{"formula": "splitting of CCHCCO* into co-products CCHC* and CO* on the (10-11) face of ruthenium", "xc": "RPBE//rev-vdW-DF2", "transition-state energy relative to the adsorbed reactant [eV]": 0.32}